First-principles data

Compound & Case & Functional & Shortest P(adsorbate)-Co(surface) bond length [Å] & Largest change in P–H bond distance upon adsorption [Å] \\
\hline
PH3 over a complete fcc-hollow H adlayer on Co(0001) & adsorbed without dissociation, 1.19/nm² & r2SCAN+rVV10 & 2.19 & -0.006 \\